compound & case & method & remark & result \\
\hline
CHCNH$_{2}$(a) → CCNH$_{2}$(a) + H(a) on NiSi(111)-Ni/Si & - & RPBE//rev-vdW-DF2 & - & activation barrier relative to the adsorbed reactant 2.00 eV; E$_{TS}$ − E(gas-phase reactant) -0.48 eV \\
SrHfO$_{3}$ (perovskite) & (001) film, +2% biaxial epitaxial strain, Pnma & r2SCAN+rVV10 & not checked against measurements & O character of the VBM 0.94; fractional contribution of hafnium to the conduction band edge 0.82; fractional contribution of strontium to the conduction band edge 0.13; fractional contribution of oxygen to the conduction band edge 0.06 \\
β-Si3N4(0001) with 6.0 NH2 and 6.0 NH per nm² & reaction N-H* + N-SiCl3* → (N)2SiCl2* + HCl (later ligand exchange; following N-H* + SiCl4 → N-SiCl3* + HCl; the grafted Si is bonded to one NH of the surface), 1.50 nm² cell & transition-state theory on rev-vdW-DF2//r2SCAN+rVV10 & r2SCAN+rVV10 missed its lab check on barriers & log10[k(100 °C)/s⁻¹] -12.0; log10[k(200 °C)/s⁻¹] -7.0; log10[k(300 °C)/s⁻¹] -3.7; log10[k(400 °C)/s⁻¹] -1.4 \\
oxygen vacancy near the a-Al$_{2}$O$_{3}$/a-In$_{3}$GaZn$_{2}$O$_{8}$ interface & 6.7 Å into the amorphous In3GaZn2O8 from interface 2, total charge +1, reaction: H in the O vacancy → the vacancy + H on a nearby anion & HISS & one path at one site in one model; the products have a lower arrangement; not checked against measurements & backward barrier 0.32 eV; E$_{FS}$ − E$_{IS}$ 0.24 eV \\
gas-phase dissociative ionization e⁻ + Mo(OMe)3 → Mo(OMe)2 + OCH3⁺ (rearranged) + 2 e⁻ & - & r2SCAN-D4//ωB97X-D3(BJ) & not checked against measurements; a ground state's spin is unsure & 0 K thermochemical limit for the reaction 11.65 eV \\
gas-phase reaction HfCpCl3 + SiH(OSiH3)3 → Hf(Si(OSiH3)3)CpCl2 + HCl & second reactant: a molecular model of a hydride; surface modeled: silica & transition-state theory with Eckart tunneling on PW6B95-D3(BJ)//ωB97X-D3(BJ) & not checked against measurements; another of the model's groups binds in the highest saddle, which may lie too low & log10 k at 100 °C (high-pressure limit, k in cm³ molecule⁻¹ s⁻¹) -43.6; log10 k at 200 °C (high-pressure limit, k in cm³ molecule⁻¹ s⁻¹) -37.9; log10 k at 300 °C (high-pressure limit, k in cm³ molecule⁻¹ s⁻¹) -34.2; log10 k at 400 °C (high-pressure limit, k in cm³ molecule⁻¹ s⁻¹) -31.5 \\
conversion of the ring species cyclo[C(CHCH$_{3}$)CHCH(O)CHCHCH]* to cyclo[C(CHCH$_{2}$)CHCH(O)CHCHCH]* with release of H* onto Mo(111) & - & harmonic transition-state theory on RPBE//rev-vdW-DF2 & - & log10 k$_{f}$(200 °C) in s⁻¹ 10.1; log10 k$_{f}$(300 °C) in s⁻¹ 10.7; log10 k$_{f}$(400 °C) in s⁻¹ 11.1; log₁₀(k_−1/s⁻¹), reverse step, per site with θ = 1 for each reacting adsorbate, T = 300 °C 7.0 \\
Rh–ring bond cleavage in Rh(cyclo[CCHCHCHCH])(C$_{2}$H$_{4}$)$_{2}$* on Rh(111) to give adsorbed Rh(C$_{2}$H$_{4}$)$_{2}$ and adsorbed cyclo[CCHCHCHCH] & - & rev-vdW-DF2 & this method missed its lab check; the saddle has no imaginary mode on a rigid slab; the top lies below the separated reactants or products & activation barrier relative to the adsorbed reactant 0.52 eV \\
reaction Ir(Me-amd)(CO)2* + O* → Ir(Me-amd)(CO)* + CO2* on Ir(111) & Me-amd: N,N'-dimethylacetamidinate & harmonic transition-state theory on RPBE//rev-vdW-DF2 & - & base-10 logarithm of the per-site forward rate constant in s⁻¹ at 200 °C and unit coverages -7.4; base-10 logarithm of the per-site forward rate constant in s⁻¹ at 300 °C and unit coverages -4.0; base-10 logarithm of the per-site forward rate constant in s⁻¹ at 400 °C and unit coverages -1.7; log₁₀(k_−1/s⁻¹), reverse step, per site with θ = 1 for each reacting adsorbate, T = 300 °C 0.5 \\
reaction RuF4* → RuF3* + F* on Al-terminated RuAl(100) precovered with 5.6 CH3 per nm² & surface cell area 1.07 nm² & rev-vdW-DF2 & this method puts whole depositions too far uphill; the layer rearranges into a higher form than its reference, and a lower one may exist & ΔE$_{r}$ (each adsorbed species calculated separately) -1.27 eV \\
amorphous In-Ga-Zn oxide (In:Ga:Zn = 1:1:4) & O atom (bonded to 1 In and 2 Zn; 3.11 Å from the defect) at interstitial H (charge -1; as a hydroxyl; nearest metals Zn at 2.2 Å, Zn at 2.3 Å, In at 2.5 Å, Zn at 2.7 Å and Zn at 2.9 Å) & LAK on r2SCAN geometries & such values missed their lab check; a learned potential made the glass; metals trap two of the electrons, and in HSE06 such forms are almost never as stable as charge +1; includes a lasting rearrangement of the glass & ¹⁷O quadrupole coupling C_Q (eQV_zz/h) 3.46 MHz \\
Si-O bond breaking (Al silicate cluster: Si(OH)$_{3}$-OAl(OH)$_{2}$(H$_{2}$O), etching species: HF$_{2}$⁻, solvent: water) & 3 extra explicit H2O, [etchant] = 1 M, associative pathway & r2SCAN-D4/SMD//B3LYP-D4 & this method missed its lab check; the change with temperature is unreliable; the metal has fewer neighbors than in many solids, so may react far more easily than its film; the metal may hold too few waters; forms with a further bridge, which can be much lower, were left out & log10 of the per-bond transition state theory rate in s⁻¹ at 80 °C in 1 M etchant 4.8 \\